Calculated properties

## HfZrO4 (HZO) (space group Pc), F_O-Sc_Hf associate, polar orthorhombic phase, Hf and Zr in alternate (001) planes, charge -1, spin 1/2, on the O site with 2 Hf and 1 Zr at a mean 2.11 Å, about C1 symmetry, nucleus: O with 2 Hf at 2.13 to 2.27 Å and 2 Zr at 2.14 to 2.17 Å, 2.17 Å from the atom with the most spin
r2SCAN on HSE06 geometries results
remark: in a test radical the isotropic part was over 25% off the all-electron value
¹⁷O Fermi contact term: -9.99 MHz
anisotropic ¹⁷O hyperfine coupling constant b (A∥ = a + 2b): -5.03 MHz

## clean In0.5Ga0.5As(110) surface, etch step *GaBr2 + HBr(g) → *GaBr2-Br + H (on 1 As), where Br is shared with In (HBr splitting its H-Br bond; once the site has reacted with 2 HBr), 1.46 nm² supercell
transition-state theory on r2SCAN+rVV10 results
remark: not checked against measurements; the alloy is an ordered stand-in; the molecule first splits at other atoms
log₁₀ of the barrier-crossing rate (s⁻¹ per free site) from the gas phase at 600 °C and 1 Torr: 4.6
base-10 log of the barrier-crossing rate constant (s⁻¹) at 25 °C, intermediate as initial state: -5.0
base-10 log of the barrier-crossing rate constant (s⁻¹) at 250 °C, intermediate as initial state: 2.6
base-10 log of the barrier-crossing rate constant (s⁻¹) at 600 °C, intermediate as initial state: 6.7

## gaseous Mo(HCOO)Cp2Cl
ωB97X-D3(BJ) results
μ: 5.26 D

## reaction Zr(N(CH3)2)3Cp(g) + 2 SiCl4(g) + 5 H2(g) → ZrSi2(s) + 3 CH3NCH2(g) + 5/2 C2H4(g) + 8 HCl(g)
rev-vdW-DF2 results
remark: this method missed its lab check, putting depositions too far uphill
ΔEel for the reaction: 9.93 eV
reaction free energy ΔG(T = 200 °C, pi = 1 bar for each gas): 5.36 eV
reaction free energy ΔG(T = 300 °C, pi = 1 bar for each gas): 4.44 eV
reaction free energy ΔG(T = 400 °C, pi = 1 bar for each gas): 3.53 eV

## cubic yttrium oxide, Al_Y-F_O associate, lowest-energy configuration for each charge state
r2SCAN results
remark: the supercell may bias an open shell's anisotropy; not checked against measurements
(dE_f/dε_∥)_min over orientations, (001) biaxial strain, tension positive, q = 0: 83 meV/%
maximum dE_f/dε over defect orientations for biaxial tensile strain in the (001) plane, charge state 0: 106 meV/%
minimum ∂E_form/∂ε over orientations, uniaxial tension along [110] with lateral relaxation, charge state 0: 12 meV/%
rate of change of the formation energy with uniaxial-stress tensile strain along [110], q = 0, highest value over orientations: 63 meV/%

## wurtzite aluminum nitride (space group P63mc), B_Al-Zr_Al associate, charge 0, spin 1/2, about C1 symmetry, nucleus: Al with 4 N at 1.89 to 1.91 Å, 5.31 Å from the atom with the most spin
HSE06 results
remark: the sign means little, as η is near 1
e²qQ/h of ²⁷Al: -1.31 MHz
nuclear quadrupole coupling asymmetry η: 0.94

## gaseous Zr(NCO)(NMe2)3, name: tris(dimethylamido)(isocyanato)zirconium
PBE0-D3(BJ)//ωB97X-D3(BJ) results
remark: not checked against measurements
vertical ionization energy: 7.83 eV
adiabatic ionisation energy: 7.11 eV
EA_ad: 0.05 eV
anion vertical detachment energy: 0.81 eV

## decomposition of surface-bound CH3N(CH3)CH2CH2 to surface-bound N(CH3)2 and C2H4 on aluminum-terminated Ni2Al3(10-11)
optB88-vdW//rev-vdW-DF2 results
remark: not checked against measurements
energy change of the surface reaction, each species adsorbed on its own: -0.88 eV

## C (space group Fd-3m), interstitial Na, charge -1, no free-carrier scattering, 1e20 defects/cm³
HSE06 (partly with r2SCAN force constants) + T-matrix and Boltzmann transport results
remark: the same calculation in r2SCAN missed its lab check on dopants that give free carriers; from a small supercell, whose images affect the defect strongly
avg. phonon-defect relaxation rate 1/τ_def (f = 4 THz): 1.4 ns⁻¹
avg. phonon-defect relaxation rate 1/τ_def (f = 6 THz): 13 ns⁻¹
avg. phonon-defect relaxation rate 1/τ_def (f = 8 THz): 170 ns⁻¹
avg. phonon-defect relaxation rate 1/τ_def (f = 12 THz): 190 ns⁻¹
avg. phonon-defect relaxation rate 1/τ_def (f = 16 THz): 170 ns⁻¹
avg. phonon-defect relaxation rate 1/τ_def (f = 24 THz): 200 ns⁻¹

## Co on Si's site near the interface of pseudomorphic Si0.75Ge0.25 on Si(001), 2.1-Å depth into Si0.75Ge0.25 relative to interface 1, bonded to 4 Si atoms
HSE06 results
remark: one site in one model; one charge is only metastable; a lower electronic state wasn't relaxed; not converged with the cell's size
+1/0 trap level above the Si0.75Ge0.25 valence band edge: -0.24 eV
(+1/0) charge transition level below the CBM of Si0.75Ge0.25: 1.15 eV
Et − Ev (+1/0), Si: 0.02 eV
Ec − E(+1/0), Si: 1.11 eV

## monoclinic gallium oxide, Fe_Ga-Zr_Ga associate, charge +1, spin 5/2, on the Ga site with 6 O at a mean 2.00 Å and the Ga site with 6 O at a mean 2.00 Å, about C1 symmetry, nucleus: O with 3 Ga at 1.87 to 2.10 Å and 1 Fe at 2.05 Å, 2.05 Å from the atom with the most spin
HSE06 results
¹⁷O A-tensor eigenvalue of smallest magnitude: -6.91 MHz
intermediate-magnitude principal value of the ¹⁷O hyperfine tensor: -7.14 MHz
¹⁷O HFC principal value Aii (greatest in magnitude): -15.8 MHz
core-polarization contribution to the ¹⁷O isotropic hyperfine coupling constant: 2.35 MHz

## zinc-blende gallium arsenide, W_Ga, neutral charge state, 1 unpaired electron, defect concentration 1 × 10²⁰ cm⁻³
HSE06 (partly with r2SCAN force constants) + T-matrix and Boltzmann transport results
remark: the same calculation in r2SCAN missed its lab check; leaves out scattering by the defect's spin or reorientation; from a small supercell, whose images affect the defect strongly; the force constants are rough
reduction in lattice thermal conductivity at room temperature: 39 %
increase in inverse thermal conductivity at room temperature: 14 m K/kW

## Ge–Ge bond scission in the Ge model cluster GeH2(GeH3)–GeH3 by F⁻(aq), direct mechanism with no adduct intermediate, 2 additional explicit waters, etchant concentration 1 mol/L
ωB97M-V/SMD//B3LYP-D4 results
remark: this method missed its lab check
ΔG of the reactant complex vs. separated reactants (25 °C): 33.3 kJ/mol
Gibbs energy of I1 relative to the free reactants, bond broken and a new group on the center, at 25 °C: 120.8 kJ/mol
relative free energy of the bond-cleaved second intermediate bearing a new group on its center (25 °C, sum of isolated reactants set to zero): 118.4 kJ/mol
free energy of the third activated complex (H transfer) relative to the sum of the individual reactant free energies at 25 °C: 141.9 kJ/mol
relative free energy of the product complex (PC) at 25 °C, with the sum of the isolated reactants set to zero: 54.7 kJ/mol

## hexagonal La2O3 (space group P-3m1), Y on La's site next to Y on La's site, charge +1, spin 1/2, about Cs symmetry, nucleus: La with 7 O at 2.33 to 2.93 Å, 2.93 Å from the atom with the most spin
r2SCAN on HSE06 geometries results
remark: the isotropic part lacks core polarization
A_iso(¹³⁹La): -1.01 MHz
anisotropic HF constant b of ¹³⁹La (defined by A∥ = a + 2b): 2.77 MHz

## gas-phase reaction of Ta(N(CH3)2)5 with H2O2 to form Ta(N(CH3)2)4(OOH) and HN(CH3)2
transition-state theory with Eckart tunneling on ωB97M-V//ωB97X-D3(BJ) results
remark: this method missed its lab check on rates; part of the path wasn't followed, so the barrier may be higher; overstated, as the saddle lies below the reactants
common logarithm of the limiting high-pressure reaction probability per collision at 100 °C: -1.1
common logarithm of the limiting high-pressure reaction probability per collision at 200 °C: -2.1
common logarithm of the limiting high-pressure reaction probability per collision at 300 °C: -2.8
common logarithm of the limiting high-pressure reaction probability per collision at 400 °C: -3.2

## (111) face of bare rhodium, ordered monolayer of the alcohol C12H26O (R-OH → RO* + ½ H2, R = dodecyl), areal density 4.02 nm⁻², 1-molecule supercell
rev-vdW-DF2 results
remark: this kind of calculation missed its lab check; such tilts were far too large
tail tilt angle θ from the surface normal: 47 °

## an α-In2Se3-type monolayer of Ga2SSe2 (S-Ga-Se-Ga-Se from the bottom), relaxed from a polar start, fourfold metal below and sixfold above
LDA results
remark: not checked against measurements
a: 3.668 Å
thickness between the outermost atomic planes: 6.16 Å
zX,mid − (zM1 + zM2)/2: 0.368 Å
2D polarization Pz (+z upward, normal to the layers): -9.43 pC/m
step in the planar-averaged electrostatic potential, upper vacuum minus lower: -1.065 V

## gas-phase dissociation AsMe2(NiPr2) → AsMe(NiPr2) + CH3
B2GP-PLYP-D3(BJ)//ωB97X-D3(BJ) results
remark: not checked against measurements
bond cleavage energy at 0 K: 2.54 eV

## indium zinc oxide (amorphous, 2 In per 1 Zn), O atom (bonded to 3 In and 1 Zn; 3.18 Å from the defect) at an O vacancy (charge +2; the missing O was bonded to 3 In and 1 Zn; nearest metals Zn at 2.0 Å, In at 2.4 Å, In at 2.5 Å, In at 2.6 Å and In at 3.3 Å)
LAK on r2SCAN geometries results
remark: such values missed their lab check; a learned potential made the glass; the sign means little, as η is near 1
¹⁷O quadrupolar coupling constant C_Q: 2.82 MHz

## indium zinc oxide (amorphous, 1 In per 1 Zn), Zn atom (bonded to 3 O; to 4 O without the defect; 1.60 Å from the defect) at an O vacancy with one H 3.4 Å away (charge -1; as H on metal; the missing O was bonded to 3 In and 1 Zn; the metals nearest to the vacant site are Zn at 1.6 Å, In at 1.9 Å, In at 1.9 Å, In at 2.8 Å and In at 3.4 Å)
r2SCAN results
remark: such values missed their lab check; a learned potential made the glass; it may ionize in a larger cell; metals trap two of the electrons, and in HSE06 such forms are almost never as stable as charge +1
⁶⁷Zn quadrupolar coupling constant C_Q: 17.5 MHz
asymmetry parameter of the nuclear quadrupole interaction: 0.89

## an extra N atom in amorphous Al60Ti40, in one cell, at the most stable site, with nearby atoms Ti 1.98, Ti 2.00, Al 2.10, Ti 2.10, Ti 2.15, Ti 2.18 Å away, without zero-point energy
PBEsol on rescaled r2SCAN geometries results
remark: not checked against measurements; a learned potential made the glass
solution energy Es per dissolved atom at the energetically preferred site, from N2 gas: -3.19 eV

## amorphous Ga-Zn oxide (Ga:Zn = 1:1), Ga atom (neighbours O at 1.84, 1.90 and 1.90 Å; H at 1.59 Å; nearest metal Ga at 2.95 Å; 1.59 Å from the defect) at an O vacancy holding one H (charge +1; as H on metal; the missing O was bonded to 1 Ga and 3 Zn; nearest metals Ga at 1.9 Å, Zn at 2.1 Å, Zn at 2.7 Å, Ga at 2.8 Å and Zn at 3.1 Å)
HSE06 on r2SCAN geometries results
remark: such values missed their lab check; a learned potential made the glass
⁷¹Ga quadrupolar coupling constant C_Q: 16.4 MHz
asymmetry parameter of the nuclear quadrupole interaction: 0.57

## InF3(01-12), ligand transfer F* + Si(CH3)3(NMe2) → NMe2* + SiF(CH3)3, which hands NMe2 to a top In atom (originally bonded to 6 F), 1.17 nm² cell
r2SCAN+rVV10 results
nitrogen-indium distance in the transition-state geometry, for the bond that forms: 2.23 Å
silicon-fluorine distance in the transition-state geometry, for the bond that forms: 1.97 Å
r(Si-N) at the TS, bond broken: 2.04 Å
r(F-In) at the TS, bond broken: 3.04 Å
lower-bound estimate of the imaginary harmonic frequency at the transition state: 41 cm-1

## amorphous InGaZnO4 slab bearing 6.9 OH per square nanometer of surface, band of the bend of OH bonded to In and Zn (the lower in wavenumber of 2 such; one mode per cell) at the reacting site before the step O-H* + AlMe3 → O-AlMe2* + CH4, 1.2 nm² supercell
r2SCAN+rVV10 results
remark: such values missed their lab check in r2SCAN+rVV10; one small patch, and a learned potential made the glass; less sure, as it couples to atoms that were held
ν̃_harm: 589 cm-1
harmonic wavenumber with deuterium substituted for hydrogen: 454 cm-1

## decomposition of adsorbed Mo(acac)3 to adsorbed Mo(acac)2 and adsorbed acetylacetonate on the molybdenum (110) surface precovered with 11.4 silicon atoms per square nanometer, 1.75 nm² cell, acac: acetylacetonate
RPBE//rev-vdW-DF2 results
remark: the barrier may be far too high, as the path may not begin at the reactant's lowest pose; the path may rise further; only an estimate, as no saddle converged; the reactant is unbound in this method, so this means little
energy barrier for the surface reaction from the adsorbed initial state: 0.89 eV

## monoclinic hafnium oxide, Ca_Hf
HSE06 results
remark: this charge state isn't settled
shortest Ca–O bond length, q = +2: 2.16 Å
Δr(Ca) from the lattice site, q = +2: 0.14 Å

## cubic gallium phosphide, Si_Ga-Te_P associate, charge 0, C3v symmetry, local vibrational mode: the highest of 3, 2-fold degenerate
HSE06 at r2SCAN's lattice results
harmonic mode frequency ω (64-site supercell, Brillouin zone sampled at one point): 464 cm-1

## freestanding (-111)-oriented monoclinic Hf0.5Zr0.5O2 (P21/c) thin film with a thickness of 6 cation layers, alternating Hf and Zr planes, bare slab, 2 Sm replacing Hf plus 1 O vacancy per 44 Å² in-plane cell, dopants in the topmost cation layer
one-shot HSE06 on r2SCAN+rVV10 orbitals and geometries results
remark: the same calculation in r2SCAN+rVV10 missed its lab check
segregation energy relative to the film midplane, with E_seg < 0 meaning segregation is favourable: -1.226 eV per Sm

## HfOF2 in the amorphous phase, reaction Hf(acac)2* + F* + Sn(acac)2(g) → Hf(acac)3* + SnF(acac)(g) at a top Hf atom (originally bonded to 6 F), surface unit cell of 1.39 nm²
RPBE//r2SCAN+rVV10 results
remark: not checked against measurements; a state may be metastable; crowded by its periodic images; one site of one small amorphous model
reaction energy for uptake of the ligand: 0.94 eV

## MgZnSe2 (magnesium zinc selenide) (space group P-4m2), vanadium atom occupying a Zn lattice site, chemically ordered alloy
HSE06 results
shortest V–Se bond length, q = +1: 2.43 Å
Δr(V) from the lattice site, q = +1: 0.00 Å
shortest V–Se bond length, q = 0: 2.54 Å
Δr(V) from the lattice site, q = 0: 0.14 Å

## clean amorphous Al2O3 surface, C atom (bonded to H and 2 C; one of 5 alike) of intact adsorbed aniline, surface coverage 0.90 nm⁻²
r2SCAN ΔSCF on r2SCAN+rVV10 geometries results
remark: not checked against measurements; one small patch, and a learned potential made the glass
C 1s XPS binding-energy shift w.r.t. C bonded to H and 2 C in gas-phase benzenamine, averaged over 5 such atoms: 0.94 eV
initial-state part of the C 1s shift (relative to C bonded to H and 2 C in gaseous aniline, a mean over 5 such atoms): 1.66 eV
final-state (screening) part of the C 1s shift (relative to C bonded to H and 2 C in gaseous aniline, a mean over 5 such atoms): -0.72 eV

## RhAl (rhodium aluminide) (space group Pm-3m), P at a vacancy trap on the Al sublattice, P coordinated by 8 Rh and 6 Al
r2SCAN+rVV10 on rescaled r2SCAN geometries results
remark: not checked against measurements; the small cell strains the interstitial, raising its energy
binding energy of interstitial phosphorus to the vacancy excluding ZPE (positive for attraction): 5.36 eV
P–vacancy binding energy (relative to interstitial P, positive for attraction, with r2SCAN ZPE correction): 5.40 eV